Within PBEsol on rescaled r2SCAN geometries, fluorine trapped by the vanadium vacancy in trigonal divanadium nitride (V2N) [P-31m] (F coordinated by 3 V and 1 N) (remark: not checked against measurements) is found to have a ZPE-uncorrected E_bind(F_i–vacancy) with attraction taken as positive of 2.15 eV and an energy released when the vacancy captures an interstitial F atom (positive if exothermic, with r²SCAN zero-point correction) of 2.15 eV.